| crystal | system | functional | remark | result |
|---|---|---|---|---|
| Cl-terminated Si(001)-(2×1) except at the reaction site | reaction SiH4(g) → SiH3* + H* (dissociative adsorption) at the two atoms of one dimer (bare Si and bare Si), 2.36 nm² cell | HSE06-D3(BJ)//r2SCAN+rVV10 with a ωB97M-V cluster correction | not checked against measurements | energy of adsorption before reaction, with negative values for bound states -0.62 eV; energy of the product relative to the separated reactants -2.43 eV |
| β-Si3N4(0001) with 6.0 NH2 and 6.0 NH per nm² | reaction N-H* + W(NtBu)2(NMe2)2 → N-W(NtBu)2(NMe2)* + HNMe2 (first ligand exchange), 1.50 nm² cell | RPBE//r2SCAN+rVV10 | not checked against measurements | energy of adsorption before reaction, with negative values for bound states 0.55 eV; E(separated products) − E(separated reactants) 0.53 eV; ΔE_rxn from the separated reactants to the separated products, at the most favourable site found 0.48 eV; reaction energy excluding product desorption (separated reactants to adsorbed products) 1.96 eV; product desorption energy -1.43 eV |
| low-cristobalite SiO2(101) with 4.9 single silanol groups per square nanometre | reaction Hf-O-H* + InMe3 → Hf-O-InMe2* + CH4 (next cycle's ligand exchange; following O-H* + HfCl4 → O-HfCl3* + HCl and then O-HfCl3* + H2O → O-HfCl2(OH)* + HCl and then O-HfCl2(OH)* + H2O → O-HfCl(OH)2* + HCl and then O-HfCl(OH)2* + H2O → O-Hf(OH)3* + HCl; the grafted Hf is bonded to one O and one OH of the surface), 1.63 nm² cell | r2SCAN+rVV10 | not checked against measurements | energy of adsorption before reaction, with negative values for bound states -0.95 eV; E(separated products) − E(separated reactants) -1.57 eV; ΔE_rxn from the separated reactants to the separated products, at the most favourable site found -1.70 eV; reaction energy excluding product desorption (separated reactants to adsorbed products) -1.72 eV; product desorption energy 0.14 eV |
| hydrogen-passivated silicon (001) 2×1 surface with one buried Ge atom just under the reaction site | reaction SiCl2(g) + H* → SiHCl2* (insertion in a surface bond) at a surface Si atom, 2.36 nm² cell | RPBE//r2SCAN+rVV10 | not checked against measurements | energy of adsorption before reaction, with negative values for bound states 0.28 eV; energy of the product relative to the separated reactants -1.18 eV |
| hydrogen-passivated Ge(100)-2×1 surface with one hydrogen atom on each dimer atom | etch step (*Ge)2(*GeH)GeH + HBr(g) → (*Ge)2GeHBr + *GeH2 (HBr breaking the Ge-Ge dimer bond), 1.28 nm² cell | HSE06-D3(BJ)//r2SCAN+rVV10 with a ωB97M-V cluster correction | not checked against measurements | energy change on adsorption of the intact reactant (negative if bound) -0.17 eV; E(product) − E(separated reactants) -0.78 eV |
| fluorinated α-Al2O3(0001) with 15.3 F/nm² | ligand transfer F* + CCl4 → Cl* + CFCl3, which hands Cl to a top Al atom (originally bonded to 3 O and 3 F), 1.37 nm² cell | r2SCAN+rVV10 | not checked against measurements | energy of adsorption before the reaction step (negative if bound) -0.30 eV; reaction energy from the separated reactants to the separated products, in the surface's lowest form found 0.89 eV |